- LaSc2FeO6 in R3: PBEsol ΔE_f -2.94 eV per atom